According to DFT-LDA, the Sc_Ti defect in rock-salt titanium monocarbide (1 in every 16 substituted) (remark: doubtful: it includes the strain energy of another functional's geometry) has a substitutional energy of 1.29 eV.